Computed values

r²SCAN+rVV10 gives monoclinic Cs$_2$HgS$_2$ [#12] a density of 4.80 g/cm³ and a cohesive energy of 2.71 eV/atom.

r²SCAN predicts that monoclinic Y$_4$B$_3$ [#14] has a density of 4.44 g/cm³, an energy above competing phases of 28 meV/atom, a cohesive energy of 5.38 eV/atom and a states at Fermi level of 0.64 per eV per atom.

r²SCAN gives cubic ScTi$_2$Mn [#216] (no spin) a density of 5.02 g/cm³, a cohesive energy of 3.81 eV/atom and a states at Fermi level of 1.895 per eV per atom.

r²SCAN+rVV10 gives tetragonal CoMn$_2$S$_3$ [#122] a density of 3.71 g/cm³, an energy above competing phases of 12 meV/atom and a cohesive energy of 4.41 eV/atom.

r²SCAN+rVV10 gives TaO2(NO3) [Cmcm] a density of 4.97 g/cm³, an energy above competing phases of 101 meV/atom and a cohesive energy of 5.48 eV/atom.

r²SCAN+rVV10 gives monoclinic Ge$_3$As$_6$S [#11] a density of 4.58 g/cm³, an energy above competing phases of 23 meV/atom and a cohesive energy of 3.45 eV/atom.

r²SCAN+U gives Cr2NbO6 [P-421m] a density of 5.19 g/cm³ and a states at Fermi level of 0.072 per eV per atom.

r²SCAN predicts that trigonal Li$_4$InO$_2$ [#164] has a density of 3.61 g/cm³, an energy above competing phases of 66 meV/atom, a cohesive energy of 3.69 eV/atom and a states at Fermi level of 0.08 per eV per atom.